Simulation summary

Zr5N2 in C2/c, (110) surface by r2SCAN meta-GGA -> surface energy 2.03 J/m2
Co-Ni compound Co3Ni in P63/mmc, double counting: fixed, kelvin: 600 by r2SCAN+DMFT at 600 K with a fixed double counting -> magnetic ions' share of the states at the poorer edge of the gap by DMFT, taken as 0 if there is no gap or a wide band sets it 0.00 %
elpasolite Rb2NaYF6 in Fm-3m by r2SCAN meta-GGA -> shear modulus 23 GPa, Young's modulus 58 GPa
barium zirconium niobium oxide (Ba8ZrNb19O36) in P4/mmm by r2SCAN meta-GGA -> energy of formation -2.85 eV/atom
Bi2Se2S in Pnma, substitutional Rh impurity at the Bi site (Rh_Bi) by the study of a defect in HSE06 (with r2SCAN+rVV10's lattice and size correction) -> defect's donor level by HSE06, below the conduction-band bottom 0.78 eV, defect's acceptor level by HSE06, above the valence-band top 0.93 eV, defect's deepest level by HSE06, from the nearer band edge 0.78 eV
magnesium titanium nitride (MgTiN2) in I-42d, neutral N vacancy (V_N) by r2SCAN meta-GGA -> change of the net moment by a vacancy 0.00 μB
CdAlSbTe in R3m by HSE06+D3 -> energy of formation -0.31 eV/atom
zirconium gallium silicide (Zr16GaSi7) in I422, Ga in dilute solid solution by r2SCAN meta-GGA -> heat of solution of the dopant -1.59 eV, heat of solution of the dopant at saturation 0.00 eV, change of volume by one atom of the dopant 2.9 Å³, binding energy of the dopant with a vacancy -0.05 eV